Simulation summary

compound; symmetry; case; functional; remark; result
MgCuO2; P3m1; -; MACE-MPA-0 (machine-learned potential); -; lowest optical-branch frequency at the BZ center (negative for an imaginary mode) 55.08 1/cm
NaLi₂Te₃; P-62m; -; MACE-MPA-0 (machine-learned potential); without LO-TO splitting; highest phonon wavenumber at q = 0 (without LO–TO splitting) 237 1/cm
BiSH; P4/nmm; -; DFT-PBE; -; cell volume per atom 17 Å³ per atom
Li₂SnCSiO₇; P2₁/m; -; DFT-PBEsol; -; "density ρ 3.340 g/cm3; mean nearest-neighbour (NN) spacing 1.606 Å; unit cell dimension a 5.090 Å; b 6.527 Å; cell parameter along the c axis 8.536 Å; conventional-cell β 93.33 °"
fluorite-type HgF₂; -; -; DFT-r2SCAN; -; polycrystalline Poisson's ratio ν (Hill average) 0.417
Cd₂SSe; Pmc2₁; -; WC; doubtful: it includes the strain energy of another functional's geometry; relative energy vs. Cm ordering -2.529 meV per atom
Al₄PBi₂Sb; P3m1; -; vdW-DF-cx; doubtful: it includes the strain energy of another functional's geometry; enthalpy of formation -0.1 eV per atom
2H-SiGe; -; -; revPBE; -; orientationally averaged effective hole mass (harmonic average) 0.172 m_0
AgBiGe₂P₄; I-4; -; DFT-PBE; -; cell volume per atom 24 Å³ per atom
GeSc₄Te₇; P-3m1; -; DFT-r2SCAN; -; CBM effective mass 0.65 m_0
PbO; P4/nmm; on the lattice of SnO; PBE+D3(BJ); -; lowest optical-branch frequency at the BZ center (negative for an imaginary mode) 94.46 1/cm
BaSrTi2O6; P4/mmm; at 3 GPa; rigid-ion Morse (force field); -; cell volume per atom 12 Å³ per atom